Calculated properties

According to HSE, monoclinic zirconium trisulfide (ZrS3) (P2_1/m) has a theoretical smallest direct gap of 2.079 eV. In experiments on it, the smallest direct gap is 2.57 eV (ZrSe3 type, single crystal, E perpendicular to b, optical absorption). According to r²SCAN+D3(BJ), BiSb3Se3Te3 (R3m) has a theoretical smallest direct gap of 0.162 eV. According to r²SCANh, BaCaHf2O6 (I-42m) has a theoretical smallest direct gap of 5.610 eV. According to HSEsol, monoclinic Hf2ZrPb3O9 (Cm) has a theoretical smallest direct gap of 4.040 eV.